Calculated properties

hexagonal Fe4AuGeC2 (P-6m2) by LDA → mean atomic volume 10.5 A^3/atom
rhombohedral In5Ga2As2Sb5 (R3m) by r2SCAN → mean atomic volume 31.5 A^3/atom